UPS (P4/nmm, #129); LDA; density of states within about 0.2 eV of the Fermi level 1.778 states/eV per atom; spin polarisation near the Fermi level 55.26 %; largest spin moment on one atom 1.661 μB; vs observed: ordered moment = 1.6 μB (ZrSiS type, for U)
Pt₂GeSi₂ (P2₁/m, #11); r²SCAN; density of states within about 0.2 eV of the Fermi level 0.296 states/eV per atom
AlPt₂Mg (P4/mmm, #123); PBEsol; density of states within about 0.2 eV of the Fermi level 0.257 states/eV per atom; mean Fermi velocity 7.547 10⁵ m/s; shear modulus (Hill average) 68.12 GPa; Young's modulus (Hill average) 178.7 GPa; elastic constant C11 248.6 GPa; elastic constant C12 96.07 GPa
Zr₄YN₄ (I4/m, #87), (001) surface, 9.1 Å film; LDA; density of states within about 0.2 eV of the Fermi level 0.513 states/eV per atom
Au₂La, (110)-oriented film, about 8 Å thick, with Cu for the outermost Au; PBEsol; density of states within about 0.2 eV of the Fermi level 0.801 states/eV per atom
Ag₃Pt (R3̄m, #166), (112̄0) surface, 8.4 Å film; mBEEF (remark: doubtful); density of states within about 0.2 eV of the Fermi level 0.390 states/eV per atom
L21 InCu₂Gd, (110) surface, 7.0 Å film; PBEsol+SOC; density of states within about 0.2 eV of the Fermi level 0.878 states/eV per atom; largest spin moment on one atom 6.775 μB; largest orbital moment on one atom, in size 0.149 μB
Al₃CoRu₂ (P3̄m1, #164), (112̄0) surface, 10.4 Å film; SOGGA; density of states within about 0.2 eV of the Fermi level 0.825 states/eV per atom; spin polarisation near the Fermi level -34.39 %; largest spin moment on one atom 1.018 μB